Computed values

Co4 Ir1 Ni2 in R3m, rhombohedral / PBEsol / calculated energy gap: 0.00 eV
Bi1 Lu5 Se4 in Immm, orthorhombic / PBEsol / DOS within ~0.2 eV of E_F: 0.422 states/eV per atom
Mg2Ti2Ir2InAl in P-4m2 / HSEsol / calculated energy gap: 1.22 eV
Au2 Mn1 Pt1 in P4/mmm, tetragonal / HSE03 (remark: not the ground state) / DOS within ~0.2 eV of E_F: 0.152 states/eV per atom / near-E_F spin polarization: 0.77 % / maximum atom-resolved spin moment: 4.544 Bohr magnetons
Ni3 Pt4 Si4 V1 in Pm, monoclinic / PBEsol / average volume per atom: 12.8 A^3/atom
Cu1 Ga3 Zr2 in R-3m, rhombohedral / PET-OMat-S (machine-learned potential) / Voigt–Reuss–Hill shear modulus: 75.45 GPa / E_VRH: 185.9 GPa / single-crystal elastic constant C11: 213.4 GPa / single-crystal elastic constant C12: 61.19 GPa / single-crystal elastic constant C13: 62.56 GPa / single-crystal elastic constant C33: 242.1 GPa
Au1 Mn1 Pd2 in Fm-3m, cubic / PBEsol+DMFT / largest long-lived d-shell local moment in the paramagnetic state: 4.168 Bohr magnetons / maximum instantaneous local moment of a d shell: 4.237 Bohr magnetons
Gd1 Rb1 S1 Se1 in P2/m, monoclinic / PBEsol / lowest Γ-point phonon frequency excluding acoustic modes (imaginary reported as negative): 51.31 1/cm
Co2 Fe4 Ni3 Pd1 in Amm2, orthorhombic / PET-OMat-S (machine-learned potential) / enthalpy of formation: -0.01 eV atom⁻¹
Ag2 Cu5 in C2/c, monoclinic / SevenNet-l3i5 (machine-learned potential) / bulk modulus K: 127 GPa
Co4Pd3Ni2 in C2/m / HSE06 / calculated energy gap: 0.00 eV
Ag3 Cu1 Mo2 Te8 in F222, orthorhombic, (010) biaxial strain, ε = -1% / rev-vdW-DF2 / average volume per atom: 30.1 A^3/atom